Computed values

When one CH4 molecule in non-crystalline GeS2 (static structure, most stable location in one simulation box, center-to-nearest-atom distance in undisturbed glass: 3.28 Å, shortest contact: H···S 2.98 Å) is calculated with r²SCAN+rVV10 (remark: a learned potential made the glass), the Bader charge of the molecule is -0.02 e, the longest bond length in the molecule is 1.094 Å, the largest displacement of an atom of the glass is 0.13 Å and the strain energy of the glass is 0.02 eV.